Simulation summary

| formula | space group | case | functional | remark | result |
|---|---|---|---|---|---|
| Pt2Au2Cu3 | P-1, triclinic | neutral platinum antisite on the gold site, 28 atoms/cell | r2SCAN meta-GGA | - | electronic density of states near the Fermi level (within about 0.4 eV) 0.442 states/eV per atom |
| In3AlN3As | Pm, monoclinic | phosphorus-for-arsenic substitution, 1/4 substitution | HSE06 hybrid DFT | doubtful: the cells may differ in a second way, such as a distortion that only some of them made, so their differences needn't come from the stated change | electronic density of states near the Fermi level (within about 0.4 eV) 0.038 states/eV per atom |
| Nb3WCN3 | P3m1, trigonal | boron-for-nitrogen substitution (site 1 of 3), 1/12 substitution | SOGGA | - | electronic density of states near the Fermi level (within about 0.4 eV) 0.257 states/eV per atom |
| Mg5Pd | P4/mmm | neutral Pd vacancy, 24-atom cell | vdW-DF-cx | - | electronic density of states near the Fermi level (within about 0.4 eV) 0.380 states/eV per atom |
| Nb2Ru2CN | Imma, orthorhombic | - | DFT (PBEsol) | - | electronic density of states near the Fermi level (within about 0.4 eV) 0.677 states/eV per atom; Voigt–Reuss–Hill shear modulus 170.6 GPa; aggregate Young's modulus Y (VRH) 431.1 GPa; frequency of the highest optical mode at Γ in the computed cell 711.5 cm-1; isotropic Poisson ratio (VRH) 0.263; isotropic aggregate VP 7.427 km/s |
| WAl12 | Im-3, cubic | cadmium-for-tungsten substitution, 1/4 substitution | HSE06 hybrid DFT | doubtful | electronic density of states near the Fermi level (within about 0.4 eV) 0.242 states/eV per atom |
| La3B4 | Immm, orthorhombic | - | HISS | - | electronic density of states near the Fermi level (within about 0.4 eV) 0.518 states/eV per atom |
| Zr3PdZn2 | P4/mmm, tetragonal | - | r²SCAN+rVV10 | - | electronic density of states near the Fermi level (within about 0.4 eV) 0.728 states/eV per atom |
| Sc6FeCoAg4 | Amm2, orthorhombic | - | optB86b-vdW | - | electronic density of states near the Fermi level (within about 0.4 eV) 0.805 states/eV per atom |
| Ca2Pt3NiGe4 | C222, orthorhombic | - | DFT (PBEsol) | - | electronic density of states near the Fermi level (within about 0.4 eV) 0.517 states/eV per atom |
| V4PdS8 | I-4m2, tetragonal | neutral oxygen interstitial defect, 26 atoms/cell | BEEF-vdW | - | electronic density of states near the Fermi level (within about 0.4 eV) 0.579 states/eV per atom; electron spin polarization in an energy window around EF 18.34 %; net μ_spin per cell 8.367 μ_B; largest single-site spin moment (m_max) 1.298 μ_B |
| Ni2AgTe3 | P-3m1, trigonal | - | r²SCAN+rVV10 | - | electronic density of states near the Fermi level (within about 0.4 eV) 0.316 states/eV per atom |